Computed values

PBEsol gives CoPdNi2 [R3m] a bulk modulus of 219 GPa.

HSEsol predicts that GaVO4 [I-4] has a calculated band gap of 5.03 eV.

r²SCAN gives In4Ge2TeS [I-4] a formation energy of -0.28 eV/atom.

r2SCAN+D3(BJ) predicts that BiSb$_3$Se$_6$ [Pm] has a mean distance from Bi to its 6 nearest neighbours of 2.944 Å and a mean distance from Sb to its 6 nearest neighbours of 2.905 Å.